Computed values

amorphous gallium zinc oxide with an atomic Ga:Zn ratio of 1:1, Zn atom (bonded to 4 O; 3.50 Å from the defect) at interstitial H (charge +1; as a hydroxyl; nearest metals Ga at 2.4 Å, Zn at 2.5 Å, Ga at 2.6 Å, Zn at 3.1 Å and Zn at 3.1 Å); LAK on r2SCAN geometries (remark: such values missed their lab check; a learned potential made the glass; includes a lasting rearrangement of the glass; the sign means little, as η is near 1); QCC C_Q for Zn-67 -19.4 MHz
amorphous indium gallium zinc oxide with an atomic ratio of In:Ga:Zn = 2:1:3, Zn atom (bonded to 4 O at 1.92 to 2.06 Å), pristine structure from quench run 3; HSE06 on r2SCAN geometries (remark: such values missed their lab check; a learned potential made the glass); QCC C_Q for Zn-67 12.9 MHz
amorphous gallium zinc oxide with an atomic Ga:Zn ratio of 1:5, Zn atom (bonded to 4 O; 1.98 Å from the defect) at an O vacancy holding one H (charge +1; as H on metal; the missing O was bonded to 1 Ga and 3 Zn; nearest metals Zn at 1.9 Å, Ga at 2.0 Å, Zn at 2.0 Å, Zn at 2.4 Å and Zn at 3.1 Å); r2SCAN (remark: such values missed their lab check; a learned potential made the glass; the sign means little, as η is near 1); QCC C_Q for Zn-67 -19.7 MHz; quadrupolar asymmetry 0.98
amorphous In-Zn oxide (In:Zn = 1:2), Zn atom (bonded to 4 O; 2.95 Å from the defect) at an O vacancy (charge +2; the missing O was bonded to 1 In and 3 Zn; nearest metals Zn at 2.3 Å, In at 2.4 Å, Zn at 2.8 Å, Zn at 2.9 Å and Zn at 3.0 Å); r2SCAN (remark: such values missed their lab check; a learned potential made the glass; the sign means little, as η is near 1); QCC C_Q for Zn-67 23.9 MHz; quadrupolar asymmetry 0.91